Calculated properties

ωB97X-D3(BJ) gives the transition state for the gas-phase ligand-exchange reaction SiH2I2 + BCl3 → SiHClI2 + BHCl2 (on the singlet potential energy surface) an imaginary frequency ν‡ (absolute value) of 163 1/cm, a bond length d_Si–B of the additional bond between the two reacting species of 2.52 Å, a Mayer bond order for the additional inter-reactant Si-B bond of 0.12 and an overall charge on the first reactant's atoms by Hirshfeld (stockholder) partitioning of 0.13 e.
r2SCAN+rVV10//rev-vdW-DF2 gives the reaction CoCp2* + O* → Co(Cp)* + cyclo[CH(O)CHCHCHCH]* on Co(0001) (remark: the same calculation in rev-vdW-DF2 missed its lab check; its magnetic state may differ from rev-vdW-DF2's; only an estimate, as no saddle converged) an energy barrier measured from the isolated adsorbed reactants of 0.95 eV.
PBEsol on rescaled r2SCAN geometries gives the complex of an interstitial C atom and a substitutional P_Ru defect in Ru (P63/mmc) (96-site supercell, pair separation 3.48 Å, 3 common host neighbors, C coordinated by 6 Ru) (remark: not checked against measurements; the interaction reaches far, so further shells and periodic images may matter) a binding energy E_b (positive values indicate an attractive interaction) of 0.074 eV.
PBEsol ΔSCF on r2SCAN+rVV10 geometries gives a C atom (in a molecule with no bond to the surface; bonded to 2 O and C) of intact adsorbed CF3COOH on (OH + H)/Si(100)-(2×1) (one pair per dimer, all OH on one side of the row) (θ = 0.85 nm⁻²) (remark: not checked against measurements; the surface is metastable, as it has a lower form; at best metastable, as a reacted form is lower; less sure, as electrons probably drifted into a level that the hole pulls down; a charge-transfer final state, so the main line may lie higher) a C 1s binding energy minus that of C bonded to 2 O and C in gaseous CF3COOH of -3.26 eV.
optB86b-vdW predicts that a bilayer of PtSSe (S-Pt-Se from the bottom) sliding from AbC AcB to AbC BaC stacking (stacking notation starts at the bottom, capitals mark anions) (remark: not checked against measurements) has a cell parameter a (kept at the isolated-layer value) of 3.625 Å, a change in electrostatic potential difference across the slab (vacuum above minus vacuum below) of -186.3 mV and a magnitude of ΔP_2D/2 on switching (out-of-plane dipole per unit area) of 0.825 pC/m.
r2SCAN+rVV10 predicts that a surface O atom (bonded to 2 Hf, and to Si of the adsorbate; 0.7 Å below the adsorbate-free surface's top heavy atom; one of 2 alike) beside the adsorbed product of the step O-H* + Si2Cl6 → O-Si(SiCl3)Cl2* + HCl (SiCl3 = trichlorosilyl) on OH-terminated m-HfO2(001) (7.6 bridging OH nm⁻²) (θ = 0.95 nm⁻²) (remark: the product may have lower forms) has a smallest bond length d(O–Hf) of 2.13 Å, an O-Hf bond length (max) of 2.20 Å and an O(surface)-Si(adsorbate) bond distance of 1.72 Å.
r2SCAN with semicore states gives an O atom (bonded to 3 In at 2.02 to 2.07 Å) in amorphous In-Zn oxide (In:Zn = 2:1) (defect-free, quenched sample 6) (remark: such values missed their lab check; a learned potential made the glass) a C_Q(¹⁷O) of 5.07 MHz.
r2SCAN+rVV10 gives Pt adatom on free-standing 1H-phase MoS2 monolayer under 4% biaxial tension with a top-face and a bottom-face S vacancy placed as close as possible (as adsorbed) (remark: this method missed its lab check) a vertical distance from the sheet midplane of 1.79 Å.
RPBE//rev-vdW-DF2 predicts that Ir(MeCp)(chd) adsorbed on Ir(100) (chd: 1,3-cyclohexadiene) (remark: the same calculation in rev-vdW-DF2 missed its lab check on binding energies; an adsorbate's ring lies on the surface, and has nearly left its metal) has a free energy of adsorption with harmonic vibrational contributions at 200 °C and 10 Pa of -0.39 eV, a free energy of adsorption with harmonic vibrational contributions at 300 °C and 10 Pa of -0.07 eV and a free energy of adsorption with harmonic vibrational contributions at 400 °C and 10 Pa of 0.25 eV.
G0W0@ωB97X-D3(BJ)//ωB97X-D3(BJ) predicts that gaseous GeCl3(NiPr2) (name: trichloro(diisopropylamino)germane) (remark: not checked against measurements) has a vertical ionization energy from occupied level 19 (counted from the HOMO, degenerate levels as one) of 20.3 eV, a vertical ionization energy from occupied level 20 (counted from the HOMO, degenerate levels as one) of 22.6 eV, a vertical ionization energy from occupied level 21 (counted from the HOMO, degenerate levels as one) of 23.7 eV, a vertical ionization energy from occupied level 22 (counted from the HOMO, degenerate levels as one) of 24.9 eV, a vertical ionization energy from occupied level 23 (counted from the HOMO, degenerate levels as one) of 25.2 eV and a vertical ionization energy from occupied level 24 (counted from the HOMO, degenerate levels as one) of 26.0 eV.
HSE06 ΔSCF on r2SCAN+rVV10 geometries predicts that a C atom (in C11H24N3Zr; bonded to 3 H and N; one of 6 alike) of reacted ZrCp(NMe2)3 (turned into C11H24N3Zr (with H from the slab, on O)) on β-Si3N4(0001) termination carrying 6.0 OH + 6.0 NH per nm² (θ = 0.67 nm⁻²) (remark: not checked against measurements; the surface is metastable, as it has a lower form; other products may be lower) has a C 1s core-level shift relative to C bonded to 3 H and N in gas-phase ZrCp(NMe2)3 of -0.16 eV.
r2SCAN with HSE06 band edges predicts that Pt on Y's site in YAl3N4 (Cm) (an ordered alloy) has a zero-phonon line for electron capture in charge state +1 of 2.15 eV, a structural relaxation energy after a defect of charge +1 captures an electron of 0.74 eV, an average phonon energy for electron capture in charge state +1 of 61 meV, a classical electron capture barrier for charge state +1 of 0.68 eV and a full width at half maximum of the emission band at 300 K for electron capture at charge +1 of 0.55 eV.